Simulation summary

crystal; symmetry; functional; result
Cs1 Np1 O6 Pb1; Imma; hybrid DFT (HSE06); "calculated min. direct gap 2.29 eV; calculated fundamental gap including spin–orbit effects 2.08 eV; calculated minimum direct band gap with spin-orbit coupling 2.08 eV"
Al2 Ni1 O1 Ti3; Fd-3m; DFT (r2SCAN); "shear modulus of elasticity 130 GPa; Young's modulus E 310 GPa; Poisson's coefficient ν 0.20; ρ 4.99 g/cm^3; bulk modulus under hydrostatic loading 170 GPa; universal anisotropy index (5G_V/G_R + K_V/K_R − 6) 0.00"
Na3 Np1 Se6 V2; C2/m; DFT (r2SCAN); "size of the spin moment per neptunium atom with spin-orbit interaction included 3.06 Bohr magnetons; size of the spin moment per vanadium atom with spin-orbit interaction included 2.19 Bohr magnetons; net spin magnetisation including spin-orbit coupling 7.88 μB per formula unit"
Ag1 Ni1 Te1; P4/nmm; DFT (r2SCAN); "principal component of the electric field gradient at the silver site -2.47 ×10²¹ V/m²; EFG asymmetry parameter η at the Ag site 0.00; principal component of the electric field gradient at the nickel site 2.38 ×10²¹ V/m²; EFG asymmetry parameter η at the Ni site 0.00; Ni quadrupolar coupling magnitude 9.32 MHz; highest NQR transition frequency for Ni 4.66 MHz"